| compound | system | method | remark | result |
|---|---|---|---|---|
| Zn-doped Σ5 (001) twist grain boundary in fcc Ir | one solute per 0.74 nm² of boundary area | DFT (PBEsol) | only its sign in r2SCAN was checked against measurements | effect of solute on work of separation, per solute atom, Rice-Wang (positive = cohesion-enhancing, negative = embrittling), ground-state solute site on either fracture surface -0.93 eV |
| Mn substituting for Al at the Σ5 (210)[001] symmetric tilt grain boundary in NiAl with the CsCl structure | one solute per 0.73 nm² of boundary area | DFT (PBEsol) | not checked against measurements | effect of solute on work of separation, per solute atom, Rice-Wang (positive = cohesion-enhancing, negative = embrittling), ground-state solute site on either fracture surface 0.29 eV |
| phosphorus at the coincidence interface joining Ru(0001) to a graphene bilayer | area per solute 0.82 nm², commensurate at 13:16 surface cells, twist angle of 13.9°, in-plane strains of -1% and -1% in the graphene | r2SCAN+rVV10 | the same calculation in r2SCAN missed its lab check; an idealized interface, with no sites tried inside the graphene | solute-induced change in the work of separation per solute atom in the Rice-Wang model, solute on the Ru side after fracture (negative = embrittling) -0.70 eV; Δ(2γ_int), solute on the Ru fracture surface -0.14 J/m^2 |
| Ru in place of Al at the NiAl(110) / TaN(0001) (WC-type, Ta-terminated) coincidence interface | areal solute density 1/1.51 nm⁻², commensurate 13:20 surface cells, θ = 16.1°, ε(TaN) = 1.5%, -0.6% | r2SCAN meta-GGA | this method missed its lab check; an idealized interface, with no sites tried inside the TaN; the host has moments that may be an artifact; the conductor would break within itself first | effect of solute on work of separation, per solute atom, Rice-Wang (positive = cohesion-enhancing, negative = embrittling), TaN-side fracture surface carrying the solute 1.68 eV; W_sep(segregated) − W_sep(clean) per unit area, solute on the TaN fracture surface 0.18 J/m^2 |
| C at the coincidence interface of Cu(111) with W(110) | one solute atom per 1.11 nm², matched at 10:8 surface cells, rotated by 5.3°, W strained by -0.3% and -2.3% | DFT (PBEsol) | the same calculation in r2SCAN missed its lab check; an idealized interface, with no sites tried inside the W; the conductor would break within itself first | solute-induced change in the work of separation per solute atom in the Rice-Wang model, solute on the Cu side after fracture (negative = embrittling) 1.55 eV |
| C54 TiSi2 with Ni substituted on Ti sites at the (113) twin boundary | 1 solute atom per 0.72 nm², axes chosen with a < b < c | r2SCAN meta-GGA | not checked against measurements; the fracture surfaces are metastable | effect of solute on work of separation, per solute atom, Rice-Wang (positive = cohesion-enhancing, negative = embrittling), ground-state solute site on either fracture surface -0.49 eV; change in work of separation per unit area (solute at its most stable site on either fracture surface) -0.11 J/m^2; fracture-surface segregation energy, lowest over the sites of both surfaces, relative to substitutional solute in bulk TiSi2 (negative = attractive) -2.38 eV |
| Ge at the Cu(111)/TaN(0001) coincidence interface with Ta-terminated WC-type TaN | areal solute density 1/0.66 nm⁻², commensurate 4:3 surface cells, θ = 30°, ε(TaN) = -0.6%, -0.6% | r2SCAN meta-GGA | this method missed its lab check; an idealized interface, with no sites tried inside the TaN; the host has moments that may be an artifact; the conductor would break within itself first | solute-induced change in the work of separation per solute atom in the Rice-Wang model, solute on the Cu side after fracture (negative = embrittling) -0.39 eV; Δ(2γ_int), solute on the Cu fracture surface -0.09 J/m^2 |
| interstitial H at the coincidence interface of Al-terminated θ-CuAl2(001) with Ta-terminated WC-type TaN(0001) | one solute atom per 1.08 nm², matched at 3:15 surface cells, rotated by 15°, TaN strained by 0.1% and -3.7% | DFT (PBEsol) | the same calculation in r2SCAN missed its lab check; an idealized interface, with no sites tried inside the TaN; the conductor would break within itself first; the fracture surfaces are metastable | effect of solute on work of separation, per solute atom, Rice-Wang (positive = cohesion-enhancing, negative = embrittling), CuAl2-side fracture surface carrying the solute -0.21 eV |